DFT results

Compound  System  Theory  Hirshfeld partial charge on osmium [e]  Charge on each oxygen atom by Hirshfeld partitioning [e]  Charge on each fluorine atom by Hirshfeld partitioning [e]  Integrated spin density on the Os atom (Hirshfeld partitioning)  Hirshfeld ρs per O atom  Hirshfeld ρs per F atom
gaseous OsO2F2⁺  doublet, cation of: difluorodioxoosmium  ωB97X-D3(BJ)  1.18  -0.04  -0.05  0.64  0.06  0.12